| crystal | system | theory | remark | net s spin on the atom (in its PAW sphere) [electrons] | net p spin on the atom (in its PAW sphere) [electrons] |
|---|---|---|---|---|---|
| underdense amorphous InGaZnO<sub>4</sub> of density 5.24 g/cm³ | O atom (neighbours Zn at 1.86 Å (which has 4 O), Zn at 1.95 Å (4 O), In at 2.05 Å (5 O); 2.39 Å from the defect) at interstitial H (charge 0; as H on metal; nearest metals Zn at 1.8 Å, Ga at 3.1 Å, Zn at 3.2 Å, In at 3.2 Å and In at 3.3 Å) | HSE06 on r2SCAN geometries | a learned potential made the glass; this form is never the stable one in HSE06 | 0.007 | 0.132 |